{"compound": "GeSe2", "space_group": "I-42d, tetragonal", "system": "point defect Bi_Ge, 1 in every 16 substituted", "method": "TASK", "net spin magnetization integrated over the cell [μ_B]": 1, "maximum local spin moment [μ_B]": 0.111}
{"compound": "CrAl", "space_group": "Fd-3m, cubic", "system": "point defect Mn_Cr, 1 in every 16 substituted", "method": "PBEsol", "remark": "doubtful: the moment doesn't fit the electron count, so bands are partly filled on this k-mesh", "net spin magnetization integrated over the cell [μ_B]": 0.698, "maximum local spin moment [μ_B]": 1.176}